First-principles data

ωB97M-V//r²SCAN+rVV10 predicts that the reaction [C4H9S]* + Hf(NEtMe)4 → NEtMe* + [C4H9S]Hf(NEtMe)3 (Hf(NEtMe)4 = tetrakis(ethylmethylamido)hafnium) at a full inhibitor layer of butanethiol (bound by BuSH + OH* → C4H9S* + H2O; 3.3 per nm²), less one molecule per cell, on amorphous HfO₂ with 6.7×10¹⁴ OH/cm² (A = 1.19 nm² per cell) (remark: not checked against measurements; one patch of a glass that a learned potential made; the separated products may be too high) has a net reaction energy with reactants and products at infinite separation of 1.47 eV. r²SCAN+rVV10 predicts that a 5-atom Rh cluster on Ru(0001), with a quarter layer of O in hcp hollows (2×2) (lowest form found, unreacted with the surface) (remark: this method missed its lab check; rests on an intact structure that is metastable against reacting with the surface; the program warned about an electronic state; the slab's magnetism may be an artefact) has a binding energy per atom relative to isolated adatoms (positive = bound) of 0.64 eV.